First-principles data

With DFT (r2SCAN), we obtain for Zr2AlC [R-3m] a plasma energy ħω_p along a of 4.6 eV and a ħω_p,c of 2.3 eV.